First-principles data

wurtzite-phase Ga0.67Sc0.33N (0001) layer between two grounded N-terminated WN (0001) contacts, 8 cation planes thick, ordered alloy with zigzag chains of the rarer cation, NiAs-type WN strained to fit the film, abrupt single-domain model, planes counted from the interface that the polarization points away from by r²SCAN+rVV10 (remark: not checked against measurements; an electrode reconstructed) => out-of-plane polar cation-anion offset in cation plane 7 0.56 Å, out-of-plane polar cation-anion offset in cation plane 8 0.61 Å
C1 Hf1 (Fm-3m, No. 225), copper diffusing by the vacancy mechanism, substituting for C, as a complex with a vacant C site by optB86b-vdW on r²SCAN geometries (remark: the same calculation in r2SCAN missed its lab check) => activation energy of diffusion at a fixed vacancy concentration 3.31 eV
bare Ru(0001) versus amorphous HfO2 with 6.7 OH per nm², initial uptake of bis(ethylcyclopentadienyl)ruthenium after the inhibitor butanal (100 Pa; a layer with a one-molecule gap in each cell wherever it stays), precursor at 10 Pa by transition-state theory on r²SCAN+rVV10 (no better than guessing on published processes) (remark: this method missed its lab check on sticking probabilities; first steps on ideal surfaces, not a film's selectivity; one patch of a glass that a learned potential made; this approach missed its lab check on selectivity; uptake on HfO2 is rough; uptake on Ru(0001) may be too high) => log10 of the uptake rate on Ru(0001) over that on HfO2 (250 °C) 13.0, log10 of the uptake rate on Ru(0001) over that on HfO2 (350 °C) 11.7
bixbyite In2O3 (Ia-3, No. 206), gallium replacing indium complexed with a vacancy on the indium sublattice, charge 0, spin 1/2, on the In site with 6 O at a mean 2.19 Å and the In site with 6 O at a mean 2.19 Å, about C1 symmetry, nucleus: In with 6 O at 2.13 to 2.45 Å, 2.45 Å from the atom with the most spin by DD-PBE0 on HSE06 geometries (remark: the isotropic part lacks core polarization) => isotropic ¹¹⁵In hyperfine coupling a -31.4 MHz, axial ¹¹⁵In hyperfine coupling b (A∥ = a + 2b) 0.62 MHz
zincblende GaP (F-43m, No. 216), nitrogen interstitial migration, path: the lowest for long-range travel, charge -1 by PBEsol (remark: not checked against measurements) => lowest principal value of the saddle's elastic dipole less the ground state's orientation average (positive if it expands the crystal) -4.1 eV, middle principal value of the saddle's elastic dipole less the ground state's orientation average (positive if it expands the crystal) 2.9 eV, highest principal value of the saddle's elastic dipole less the ground state's orientation average (positive if it expands the crystal) 3.5 eV
bare InP(110), C atom (bonded to 2 O and C) of intact adsorbed acetic acid, coverage 0.68 per nm² by r²SCAN on r²SCAN+rVV10 geometries (remark: less sure, as electrons probably drifted into a level that the hole pulls down) => Bader charge of C (with the core hole, counting its charge) 0.41 e, adsorbate's gain of Bader electrons with the core hole (which overstates the charge transfer) 0.60
HfO2:Ca (Pca2₁, 3.12% cation-site substitution, 1.56% of O sites vacant for charge balance), (111) film with ε_xx = ε_yy = -3% in the film plane, one quasirandom Hf31CaO63 supercell, monodomain, index 1 for the long axis, index 3 for the polarization direction relative to fluorite by PBEsol (remark: not checked against measurements) => elastic constant C11 431 GPa, elastic constant C22 401 GPa, elastic constant C33 382 GPa, elastic constant C23 139 GPa, elastic constant C13 148 GPa, elastic constant C12 185 GPa
gaseous ZnCl(NEtMe), name: chloro(ethylmethylamido)zinc by B2GP-PLYP-D3(BJ)//ωB97X-D3(BJ) (remark: not checked against measurements) => vertical ionization energy 8.00 eV, adiabatic ionization energy 7.81 eV, adiabatic electron affinity 0.48 eV, anion vertical detachment energy 1.81 eV
gas-phase reaction MoCl5(AsH3) → MoCl5 + AsH3 by ωB97M(2)//PBE0-D3(BJ) (remark: this method missed its lab check) => bond dissociation enthalpy at 298 K 51.6 kJ/mol
a-Si3N4 surface at coverages of 4.3 nm⁻² for NH2 and 4.3 nm⁻² for NH, etch step (*N)2(*NH)Si(NH2) + HF(g) + HF(g) → (*N)2SiF(NH2)···*NH2 + HF(g) (HF adding across the Si-N back bond (to *NH), with a second HF as the proton's relay), at the Si that starts bonded to N at 1.71, N at 1.71, N at 1.81 and N at 1.85 Å, 1.16 nm² cell by r²SCAN+rVV10 (remark: one patch of a glass that a learned potential made; one site of one small amorphous model; the saddle covers only a later part of the step; the surface is metastable, as it has a lower form; so low a frequency is only rough) => lower bound on the transition state's imaginary frequency 187 cm-1
As1 Ga1 (F-43m, No. 216), ordered alloy with Be on 1 of 8 Ga sites, neutral Ga7BeAs8 supercell, space group F-43m, uniaxial tension along [111], all other stress components relaxed by RPBE => true tensile stress (at 1% tensile strain) 1.02 GPa, true tensile stress (at 2.5% tensile strain) 2.50 GPa, true tensile stress (at 5% tensile strain) 4.79 GPa, true tensile stress (at 7.5% tensile strain) 6.83 GPa, true tensile stress (at 10% tensile strain) 8.51 GPa, true tensile stress (at 12.5% tensile strain) 9.32 GPa
the aqueous cleavage of the Zn-O bond of Zn(OH)(H2O)2-OIn(OH)2(H2O) (a cluster model of an oxide of In, Ga, Zn or Sn, such as IGZO or ITO) by HF2⁻, 3 further explicit waters, etchant at 1 mol/L, an alternative to the lowest path found, a path on which the metal first binds the new group by LC-ωPBE-D3(BJ)/SMD//B3LYP-D4 (remark: this method missed its lab check; the metal has fewer neighbors than in many solids, so may react far more easily than its film; the metal may hold too few waters; ωB97M-V's barriers on metals are below measured ones; forms with a further bridge, which can be much lower, were left out) => Gibbs energy barrier at 25 °C (largest rise from the reactants or any minimum reached first) 44.3 kJ/mol
amorphous Ga-Zn-O with Ga:Zn = 1:2, O atom (bonded to 1 Ga and 3 Zn; 2.76 Å from the defect) at an O vacancy holding one H (charge -1; as H on metal; the missing O was bonded to 1 Ga and 3 Zn; nearest metals Zn at 1.5 Å, Zn at 1.6 Å, Zn at 1.8 Å, Zn at 2.0 Å and Zn at 3.3 Å) by r²SCAN (remark: not checked against measurements; a learned potential made the glass; metals trap two of the electrons, and in HSE06 such forms are almost never as stable as charge +1; without the cell's charged background, about 0.2 eV higher per unit of positive charge; with the core hole its sign may differ) => initial-state O 1s binding-energy shift (relative to its element's mean in the defect-free film) 0.52 eV, initial-state O 1s binding-energy shift (relative to the same atom without the defect) 0.34 eV
InGaZnO4 in a low-density amorphous state at 5.53 g/cm³, O atom (bonded to 1 In, 1 Ga and 1 Zn at 1.86 to 2.05 Å), defect-free, melt-quenched sample 3 by r²SCAN with semicore states (remark: such values missed their lab check; a learned potential made the glass) => quadrupole coupling C_Q of ¹⁷O 4.85 MHz
the third transition state in the aqueous cleavage of the Si-O bond of SiF3-OB(OH)3⁻ (a cluster model of borosilicate glass) by HF, 3 further explicit waters, etchant at 1 mol/L, associative path; at this point: Si-O forms by ωB97M-V/SMD//B3LYP-D4 => Si-O Wiberg bond order (bond to the leaving group) 0.58, intrinsic atomic orbital charge on the central Si 2.05 e, intrinsic atomic orbital charge on the leaving O -0.76 e, Si-O Wiberg bond order (forming bond) 0.06
wurtzite GaN (P63mc, No. 186), fluorine in an interstitial position complexed with hydrogen in an interstitial position, charge +1, spin 1/2, about C1 symmetry, nucleus: Ga with 4 N at 1.92 to 1.95 Å, 4.38 Å from the atom with the most spin by PBEsol on HSE06 geometries (remark: a lower, rearranged state exists) => quadrupole coupling eQVzz/h of ⁶⁹Ga 4.81 MHz, net spin on the atom (in its Voronoi cell) 0.004 electrons
isolated slab with 6 metal-atom layers built from bulk ferroelectric Pca21 ZrO2 in the (011) orientation, polar axis along c, 3 H2O adsorbed on each surface and 1 H⁺ transferred from the positive to the negative surface per 38 Å² cell by one-shot HSE06 on r²SCAN+rVV10 orbitals and geometries (remark: not checked against measurements; sensitive to the arrangement of H; the k-mesh can miss a band edge) => electron affinity (from the bulk band edge, polarization's positive face) 1.61 eV, electron affinity (from the bulk band edge, polarization's negative face) 1.32 eV
the Σ59 (553)[1-10] symmetric tilt grain boundary in CsCl-type RhAl by r²SCAN + Landauer transport (remark: this method missed its lab check on pure metals' clean boundaries) => specific resistance 3.91 fΩ m², mean electron reflection probability 62.2 %, Landauer conductance per area 0.1589 ×10¹⁵ S/m²
clean RuAl(110), Cl atom (in Cl2Si; bonded to Si) of reacted SiCl4 (split into Cl2Si (on Ru) and 2 × Cl (on Al and Ru)), 1.00 nm⁻² coverage by r²SCAN ΔSCF on r²SCAN+rVV10 geometries (remark: its lab check passed, but had no case like this; other products may be lower) => core-level Cl 2p3/2 binding energy (from the Fermi level, calibrated to one measured line) 199.25 eV
OH/H-terminated Si(100)-(2×1) (one of each per dimer, all OH on the same side of the dimer row), C atom (in a molecule with no bond to the surface; bonded to 3 H and C; one of 2 alike) of intact adsorbed iPrOH, 0.85 nm⁻² coverage by r²SCAN on r²SCAN+rVV10 geometries => Bader charge of C (ground state) 0.07 e, Bader charge of C (with the core hole, counting its charge) -1.14 e, adsorbate's gain of Bader electrons with the core hole (which overstates the charge transfer) 0.06, range of the initial-state C 1s shifts over the like atoms (highest less lowest) 0.07 eV
formation of the P(NH2)⁺/H⁻ ion pair in electron collisions with free PH(NH2) molecules by r²SCAN-D4//ωB97X-D3(BJ) (remark: not checked against measurements; a structure keeps a stray imaginary mode) => thermochemical threshold energy at 0 K 10.09 eV
Si2N2O (Cmc21), Fe on Si's site, charge +1, spin 3/2, about C1 symmetry, nucleus: O with 1 Si at 1.64 Å and 1 Fe at 1.74 Å, 1.74 Å from the atom with the most spin by PBEsol on HSE06 geometries (remark: the ground state is unsure) => isotropic ¹⁷O hyperfine coupling a -9.54 MHz, axial ¹⁷O hyperfine coupling b (A∥ = a + 2b) -5.97 MHz, quadrupole coupling eQVzz/h of ¹⁷O -3.69 MHz, net spin on the atom (in its Voronoi cell) 0.162 electrons
Ge–Si bond oxidation in GeH2(SiH3)-SiH3 (SiGe model cluster) by aqueous HO2⁻, 2 additional explicit water molecules, 1 M etchant, stepwise oxidation by LC-ωPBE-D3(BJ)/SMD//B3LYP-D4 (remark: this method missed its lab check; the change with temperature is unreliable; ωB97M-V's barriers for Ge and SiGe are far above those from measured etch rates) => log10 of the Eyring rate per bond in s⁻¹ (80 °C, 1 mol/L of etchant) 0.5
Ni2 Sb2 Sr1 (I4/mmm, No. 139), relaxed using the r2SCAN functional by r²SCAN + SOC + Boltzmann transport with a constant mean free path (remark: the same calculation in r2SCAN missed its lab check) => ordinary weak-field Hall coefficient at 295 K (negative if electron-like) (field along a) 2.16 ×10⁻¹⁰ m³/C, ordinary weak-field Hall coefficient at 295 K (negative if electron-like) (field along c) -0.242 ×10⁻¹⁰ m³/C, ordinary weak-field Hall coefficient at 295 K (negative if electron-like) (averaged over directions) 1.36 ×10⁻¹⁰ m³/C
amorphous TiO2 with 4.1 OH per nm², carrying the product of O-H* + Ru(EtCp)2 → O-Ru(EtCp)* + EtCpH, reaction Ru(EtCp)* + H2 → RuH* + EtCpH, 1.46 nm² cell, gas at 10 Pa by transition-state theory on HSE06-D3(BJ)//r²SCAN+rVV10 (remark: not checked against measurements; a lower path may exist; includes a rearrangement of the surface; one patch of a glass that a learned potential made; the adsorbed molecule has a nearly broken bond; the saddle may be that of another motion; with estimated vibrations) => log10 of the rate constant of the reaction from the adsorbed state in s⁻¹ (250 °C) -26.0
alpha-Al2O3, tantalum in an interstitial position by HSE06 => distance from the Ta atom to its nearest neighbour, O (charge +3) 1.89 Å, distance from the Ta atom to its nearest neighbour, O (charge +1) 2.14 Å, distance from the Ta atom to its nearest neighbour, O (charge 0) 2.16 Å, distance from the Ta atom to its nearest neighbour, O (charge -2) 2.17 Å, distance from the Ta atom to its nearest neighbour, O (charge -3) 2.19 Å
reaction TiCpCl3* + H* → TiCpCl2* + HCl* on Si-terminated C54-TiSi2(111) by harmonic transition-state theory on rev-vdW-DF2 (remark: this method missed its lab check on barriers; only an estimate, as no saddle converged) => log10 of the forward rate constant in s⁻¹ (200 °C, per site at unit coverages) 2.4, log10 of the forward rate constant in s⁻¹ (300 °C, per site at unit coverages) 4.1, log10 of the forward rate constant in s⁻¹ (400 °C, per site at unit coverages) 5.3, log10 of the backward rate constant in s⁻¹ (300 °C, per site at unit coverages) 9.6
Si-Ge bond breaking by F⁻(aq) in SiGe modeled as a SiH(GeH3)2-GeH3 cluster, with 3 extra explicit water molecules and 1 M etchant, via an associative route by ωB97M-V/C-PCM//B3LYP-D4 (remark: this method missed its lab check; ωB97M-V's barriers for Ge and SiGe are far above those from measured etch rates) => Gibbs energy barrier at 25 °C (largest rise from the reactants or any minimum reached first) 84.4 kJ/mol, log10 of the Eyring rate per bond in s⁻¹ (25 °C, 1 mol/L of etchant) -2.0
Cu (Fm-3m, No. 225), (335) surface plane, vicinal to (111), no surface reconstruction by r²SCAN+rVV10 on rescaled PBEsol geometries (remark: not checked against measurements) => work function 4.7 eV; vs experimental value: Cu (fcc, Fm-3m): work function = 4.65 eV (polycrystal, photoelectric)
Al(CH3)I2 adsorbed on Mo(111) by rev-vdW-DF2 (remark: this method missed its lab check) => adsorption energy (negative if bound) -4.04 eV, formation energy (against Al(s), CH4(g), HI(g) and H2(g)) -5.33 eV
H on O's site in a stack of monoclinic HfO2(010) between Pt(111) electrodes, 1.7 Å from the electrode's outer plane at interface 1, at a site bonded to 2 Hf + 1 Pt, 9.4×10¹³ per cm² by r²SCAN (remark: one site in one model) => number of Bader electrons that the electrode gains from the defect 0.70, length of the H atom's shortest bond, to Pt 1.58 Å, Bader charge of the H atom -0.19 e
reaction Ti(NH)Br* + H* → Ti(NH)* + HBr* on the N/Ti-terminated TiN(100) surface by harmonic transition-state theory on rev-vdW-DF2 (remark: this method missed its lab check on barriers; freeing the products takes more than this barrier; only an estimate, as no saddle converged; a reactant or product has no intact minimum) => log10 of the forward rate constant in s⁻¹ (200 °C, per site at unit coverages) -14.7, log10 of the forward rate constant in s⁻¹ (300 °C, per site at unit coverages) -9.7, log10 of the forward rate constant in s⁻¹ (400 °C, per site at unit coverages) -6.1